Computed values

Formula	Symmetry	System	Method	Remark	Result	experiment
ordered Sn₀.₂₅Si₀.₇₅	P-4m2	-	LDA	doubtful: it includes the strain energy of another functional's geometry	formation energy per atom 0.12 eV per atom	-
MoCo3	I4/mmm	-	r²SCAN	-	mass per unit volume 9.861 g/cc; average distance from each atom to its closest neighbor 2.526 angstrom; a-axis lattice constant 3.599 angstrom; c lattice constant 7.093 angstrom; average distance from the Co site to its 12 nearest neighbors 2.532 angstrom	-
Co₂Si₃	P-4c2	-	MACE-MPA-0 (machine-learned potential)	-	formation energy per atom -0.35 eV per atom	-
TaVCo3Cu	R3m	-	AM05	-	electronic DOS in a window of about ±0.2 eV centered on the Fermi energy 1.262 states/eV per atom	-
CuSi₂	Fm-3m	-	r²SCAN	-	formation energy per atom 0.27 eV per atom	-
Ni3Al	Cmmm	-	r²SCAN	doubtful	average Fermi velocity 2.460 10⁵ m/s	-
Ti	R-3m	-	TM	-	calculated energy band gap 0.00 eV	Ti (P63/mmc): band gap 0 eV (a metal, no gap)
AgPSe	Pnma	biaxially strained by +1.6% in the (001) plane	r²SCAN	-	electronic DOS in a window of about ±0.4 eV centered on the Fermi energy 0.135 states/eV per atom; ΔE vs. the undeformed cell 2.258 meV per atom; mean in-plane normal stress in the tension-positive convention 0.997 GPa	-
Fe₂Ga₂O₅	P-3m1	↑↓↑↓ spin stacking of (11-20) planes	vdW-DF-cx	doubtful: it includes the strain energy of another functional's geometry	total energy with respect to the ferromagnetically initialised solution 155.3 meV per Fe atom	-
LaPb	Pm-3m	-	HSE06	-	V/N 32.4 Å³ per atom	-
Ba2IrO6	Fm-3m	-	GGA-PBEsol	-	calculated energy band gap 0.00 eV	-
C₈H₁₀N₂	P2₁/c	-	HSE06+D3(BJ)	-	calculated energy band gap 7.76 eV	-
Sr₂TaNbN₂O₄	P4cc	pressure: 5 GPa	GGA-PBEsol	-	hole effective mass (harmonic mean over directions) 0.489 m0	-
B2Br3I3	Pm	at 4 GPa	HSE06+D3	-	maximum first-shell bond length around iodine 2.096 angstrom; ΔV/V -30.29 %	-
Ti₃Co₂Cu	P4/mmm	-	LDA	-	electronic DOS in a window of about ±0.2 eV centered on the Fermi energy 1.217 states/eV per atom	-
CoIn₃Ni₄	P4/mmm	-	PET-OMat-S (machine-learned potential)	-	modulus of rigidity (Hill average) 35.49 GPa; Young's modulus (Voigt–Reuss–Hill average) 97.34 GPa; single-crystal elastic constant C11 141.8 GPa; single-crystal elastic constant C12 124.0 GPa; single-crystal elastic constant C13 112.5 GPa; single-crystal elastic constant C33 154.0 GPa	-